Computed values

crystal & symmetry & functional & ΔHf [eV per atom] \\
\hline
intermetallic IrCuAl2 & P-6m2 & DFT-PBEsol & -0.36 \\
tantalum aluminum carbide Ta3AlC & Pm-3m & DFT-PBEsol & -0.14 \\